- beta-gallia (No. 12), platinum substituting for gallium (Pt_Ga), charge 0, spin 1/2, on the Ga site with 6 O at a mean 2.00 Å, about C1 symmetry, nucleus: O with 3 Ga at 1.84 to 2.01 Å and 1 Pt at 2.29 Å, 2.29 Å from the atom with the most spin: HSE06 isotropic ¹⁷O hyperfine coupling a -97.5 MHz, axial ¹⁷O hyperfine coupling b (A∥ = a + 2b) -21.6 MHz, quadrupole coupling eQVzz/h of ¹⁷O -2.52 MHz, field-gradient asymmetry η 0.58, net spin on the atom (in its Voronoi cell) 0.133 electrons, net s spin on the atom (in its PAW sphere) 0.011 electrons
- the aqueous cleavage of the Ge-O bond of Ge(OH)3-OGe(OH)3 (a cluster model of GeO2) by water, 2 further explicit waters, in pure water, an alternative to the lowest path found, associative path: LC-ωPBE-D3(BJ)/SMD//B3LYP-D4 (remark: this method missed its lab check) Gibbs energy barrier at 25 °C (largest rise from the reactants or any minimum reached first) 63.3 kJ/mol
- SiHCl3 on Co/Si-terminated CoSi(100) with 1.3 iPr-amd nm⁻² preadsorbed, 1.56 nm² cell, iPr-amd: N,N'-diisopropylacetamidinate: RPBE//rev-vdW-DF2 (remark: the same calculation in rev-vdW-DF2 missed its lab check on clean surfaces; a pose with a barely broken bond is lower; an adsorbed state may be short-lived; it may split as it lands; the clean surface's cell may differ in width; it binds differently on the clean surface) change in adsorption energy from the clean surface (positive if weaker) 1.01 eV
- bare tetragonal SrTiO3(001), TiO2-ended, ordered monolayer of the alcohol C18H38O (R-OH → RO* + H*, R = octadecyl, H* on a surface anion), 3.3 × 10¹⁴ molecules/cm², 1 per cell: BEEF-vdW on rev-vdW-DF2 geometries (remark: this kind of calculation missed its lab check; such changes were mostly too negative) change in work function on coating (the step in the vacuum level, with no band bending) -0.62 eV
- OC(O)CHCO(a) → CHC(O)O(a) + CO(a) on the rhodium (100) surface: optB88-vdW//rev-vdW-DF2 (remark: not checked against measurements) reaction energy (each species adsorbed separately) -0.42 eV
- bare amorphous HfO2, O atom (in C2H3O2; bonded to C; accepting an H bond from O) of reacted acetic acid (split into C2H3O2 (on Hf) and H (on O)), coverage 0.84 per nm²: r²SCAN+rVV10 (remark: one small patch, and a learned potential made the glass; other products may be lower) bond length O-C 1.22 Å, hydrogen-bond length from H to its acceptor (accepted from O) 1.63 Å, height above the adsorbate-free surface's top heavy atom 1.5 Å
- wurtzite AlN with In on 16.7% of the cation sites and La on 16.7% of the cation sites, stress-free, one quasi-random Al32In8La8N48 cell: LDA (remark: the same calculation in r2SCAN+rVV10 missed its lab check) electromechanical coupling kt² 4.8 %
- gas-phase ligand exchange between WBr5 and SiH2I2 to form WBr4I and SiH2BrI: PBE0-D3(BJ)//ωB97X-D3(BJ) (remark: not checked against measurements; strong spin-orbit coupling is left out) reaction enthalpy at 298 K -8.6 kJ/mol